Computed values

Task: estimate the HSE06 result for rhombohedral Cd5S4Te (R3m).
Answer: formation energy -0.72 eV/atom

Q: What does r2SCAN+rVV10 give for rhombohedral LuLaN2 (R-3m)?
A: The formation energy is -1.79 eV/atom.

Task: estimate the PBEsol result for orthorhombic Ti2Rh4SiGe (Cmmm) (remark: doubtful: it relaxed to a cell whose proportions differ from the given one's by over 8%).
Answer: formation energy -0.88 eV/atom

Task: estimate the PET-OMAD-S (machine-learned potential) result for orthorhombic Sr2ZnSi (Amm2).
Answer: formation energy -0.33 eV/atom

Q: What does r2SCAN give for tetragonal Ga4PAs2Sb (P-4m2)?
A: The formation energy is -0.38 eV/atom.

Q: What does LDA give for monoclinic InGa3P2Sb2 (C2)?
A: The formation energy is -0.22 eV/atom.

Task: estimate the HSE06 result for tetragonal MoTaNbC3 (P4mm).
Answer: formation energy -0.41 eV/atom

Q: What does SCAN+rVV10 give for tetragonal Ta4AlGe (I422)?
A: The formation energy is -0.27 eV/atom.

Q: What does r2SCAN give for tetragonal ScPdAg (I4mm)?
A: The formation energy is -0.61 eV/atom.

Task: estimate the r2SCAN result for tetragonal CaZn2SiAs (I4mm).
Answer: formation energy -0.39 eV/atom

Q: What does SOGGA11 give for rhombohedral Rb3K3Te2SSe3 (R3)?
A: The formation energy is -0.77 eV/atom.

Q: What does MACE-MPA-0 (machine-learned potential) give for Ga2Sc2BN5 (Imm2)?
A: The formation energy is -0.79 eV/atom.

Task: estimate the MS-PBEl result for triclinic GaBrI2 (P-1) (remark: doubtful: it includes the strain energy of another functional's geometry).
Answer: formation energy -0.64 eV/atom

Q: What does r2SCAN give for SrYAuSTe2 (Cmcm)?
A: The formation energy is -1.51 eV/atom.

Task: estimate the PET-MAD-S 1.6 (machine-learned potential) result for PbAu2ZnGa (P3m1) (remark: doubtful: it relaxed to a cell whose proportions differ from the given one's by over 8%).
Answer: formation energy -0.11 eV/atom

Task: estimate the HSE06 result for RuSeF (P3m1) (remark: doubtful: it includes the strain energy of another functional's geometry).
Answer: formation energy -0.84 eV/atom